DFT results

## amorphous SiO2 with a surface OH density of 4.1 nm⁻², reaction O-H* + SiMe4 → O-SiMe3* + CH4 (first ligand exchange), 1.45 nm² cell
HSE06-D3(BJ)//r2SCAN+rVV10 results
remark: not checked against measurements; one patch of a glass that a learned potential made; the reference surface relaxed to a lower form
reactant adsorption energy (negative if bound): -0.71 eV
reaction energy from separated reactants to separated products: -1.52 eV
reaction energy at the best site found, after byproduct desorption and relative to the separated reactants: -1.61 eV
reaction energy ΔEr before product desorption, referenced to the separated reactants: -1.79 eV
ΔE for desorption of the volatile product: 0.27 eV

## Si(100)-2×1 fully terminated by H–Si–Si–H dimers, reaction Si-H* + GeBr4 → Si-GeBr3* + HBr (ligand exchange on a hydrogen-ended surface), 1.18 nm² cell
RPBE//r2SCAN+rVV10 results
remark: not checked against measurements
reactant adsorption energy (negative if bound): 0.37 eV
reaction energy from separated reactants to separated products: 0.42 eV
reaction energy ΔEr before product desorption, referenced to the separated reactants: 0.43 eV
ΔE for desorption of the volatile product: -0.01 eV

## clean Ge(001) 2×1, reaction SiH2Br2(g) → SiH2Br* + Br* (dissociative adsorption; the two halves go to facing atoms of two dimer rows) at whichever two nearby dimer atoms give the lowest path (bare Ge and bare Ge), 2.56 nm² cell
HSE06-D3(BJ)//r2SCAN+rVV10 results
remark: not checked against measurements
adsorption energy before reaction (negative if bound): -0.74 eV
energy of reaction, from isolated reactants to product: -1.69 eV
energy change from the separated reactants to the product, at the best site located: -1.84 eV